DFT results

According to r2SCAN+rVV10, an unsupported 12-cation-layer ZrO2 (010) slab cleaved from the monoclinic P21/c phase (nothing adsorbed on either face) (remark: not checked against measurements; the k-mesh can miss a band edge) has an energy from the valence band maximum to the vacuum level (average of both surfaces) of 8.08 eV, a mean electron affinity of the two faces of 4.17 eV and a calculated band gap (counting any surface states) of 3.91 eV.
According to one-shot HSE06 on r2SCAN+rVV10 orbitals and geometries, a free-standing (-101) film of 6 cation layers cut from monoclinic (P21/c) Hf0.5Zr0.5O2 (Hf and Zr in alternate planes, bare) (remark: not checked against measurements; the k-mesh can miss a band edge) has an energy from the valence band maximum to the vacuum level (average of both surfaces) of 7.54 eV, a mean electron affinity of the two faces of 1.72 eV and a calculated band gap (counting any surface states) of 5.82 eV.
According to HSE06 on r2SCAN+rVV10 geometries, a free-standing (110) film of 8 cation layers cut from polar orthorhombic (Pca21) HfO2 (polar axis c, with 1 HF taken up on each face per 36 Å² cell) (remark: this method missed its lab check; sensitive to the arrangement of H; the k-mesh can miss a band edge) has an E_vac − E_VBM(bulk) averaged over both surfaces of 8.42 eV.